Simulation summary

Within PBEsol, AuAl (#227) is found to have a density of 11.07 g/cm³, a mean distance to the nearest neighbour of 2.794 Å, a lattice constant a of 6.453 Å and a mean distance from the Au site to its 8 nearest neighbours of 2.794 Å. When AuAl (monoclinic B31, P21/m) is measured, the density is 10.7 g/cm³. Within PBEsol, Mn2SnTiO6 (#146) is found to have a density of 5.512 g/cm³, a mean distance to the nearest neighbour of 1.991 Å, a lattice constant a of 5.228 Å, a lattice constant c of 14.22 Å and a mean distance from the Sn site to its 6 nearest neighbours of 2.090 Å. PtNi (P4/nmm) was studied in PBE, where its density equals 15.75 g/cm³, its mean distance to the nearest neighbour equals 2.544 Å, its lattice constant a equals 2.726 Å, its lattice constant c equals 7.200 Å and its mean distance from the Pt site to its 12 nearest neighbours equals 2.735 Å. Within PBEsol, K2TaNbO6 (#160) is found to have a density of 5.841 g/cm³, a mean distance to the nearest neighbour of 2.108 Å, a lattice constant a of 5.646 Å, a lattice constant c of 13.84 Å and a mean distance from the K site to its 6 nearest neighbours of 2.801 Å. tiemannite (mercury selenide) (+1.5% isotropic strain within the (001) plane) was studied in r2SCAN, where its density equals 7.807 g/cm³, its mean distance to the nearest neighbour equals 2.684 Å, its shortest distance from Hg to its first shell of neighbours equals 2.684 Å, its longest distance from Hg to its first shell of neighbours equals 2.684 Å and its strain normal to the (001) plane equals -2.347 %. Measurements on unstrained HgSe (tiemannite, F-43m) find a density of 8.19 g/cm³. matlockite-type neodymium oxychloride was studied in PBEsol, where its density equals 6.195 g/cm³, its mean distance to the nearest neighbour equals 2.553 Å, its lattice constant a equals 3.957 Å, its lattice constant c equals 6.701 Å and its mean distance from the Cl site to its 18 nearest neighbours equals 3.375 Å. Measurements on it find a = 4.018, c = 6.782 Å (PbFCl type). Within rev-vdW-DF2, SnGeSe2 (Pmn21) (Pm order with 100% unlike pairs) is found to have a density of 5.740 g/cm³ and a mean distance to the nearest neighbour of 2.683 Å. Ru2Ni (#129) was studied in PBEsol, where its density equals 11.61 g/cm³, its mean distance to the nearest neighbour equals 2.550 Å, its lattice constant a equals 2.631 Å, its lattice constant c equals 10.79 Å and its mean distance from the Ru site to its first shell of neighbours equals 2.698 Å. Cu3Sb2P4 (#215) was studied in r2SCAN, where its density equals 4.870 g/cm³, its mean distance to the nearest neighbour equals 2.491 Å, its lattice constant a equals 5.752 Å and its mean distance from the Cu site to its 4 nearest neighbours equals 2.491 Å. Sr2PdZnO4 (#123) was studied in PBEsol, where its density equals 5.005 g/cm³, its mean distance to the nearest neighbour equals 2.046 Å, its lattice constant a equals 3.886 Å, its lattice constant c equals 9.029 Å and its mean distance from the Zn site to its 2 nearest neighbours equals 1.765 Å. TaV3O8 (#47) was studied in PBE, where its density equals 5.995 g/cm³, its mean distance to the nearest neighbour equals 1.972 Å, its lattice constant a equals 2.955 Å, its lattice constant b equals 6.559 Å, its lattice constant c equals 6.600 Å and its mean distance from the V site to its 6 nearest neighbours equals 1.975 Å. Within PBE, κ-Co3AlC (#221) is found to have a density of 6.982 g/cm³, a mean distance to the nearest neighbour of 2.012 Å, a lattice constant a of 3.716 Å and a mean distance from the Al site to its 12 nearest neighbours of 2.628 Å. Li2ZnTiO4 (#187) was studied in PBE, where its density equals 3.675 g/cm³, its mean distance to the nearest neighbour equals 1.933 Å, its lattice constant a equals 3.445 Å, its lattice constant c equals 8.402 Å and its mean distance from the Ti site to its 5 nearest neighbours equals 1.933 Å. WIr3O8 (#65) was studied in PBE, where its density equals 10.98 g/cm³, its mean distance to the nearest neighbour equals 1.978 Å, its lattice constant a equals 6.481 Å, its lattice constant b equals 6.551 Å, its lattice constant c equals 6.329 Å and its mean distance from the Ir site to its 6 nearest neighbours equals 2.031 Å. Within PBEsol, Zr2VWMn4 (R-3m) is found to have a density of 9.641 g/cm³, a mean distance to the nearest neighbour of 2.593 Å, a lattice constant a of 4.266 Å, a lattice constant c of 20.88 Å and a mean distance from the Zr site to its 14 nearest neighbours of 2.785 Å. Within PBEsol, SbGaAs2 (#160) is found to have a density of 5.088 g/cm³, a mean distance to the nearest neighbour of 2.524 Å, a lattice constant a of 3.960 Å, a lattice constant c of 24.61 Å and a mean distance from the Sb site to its 4 nearest neighbours of 2.889 Å.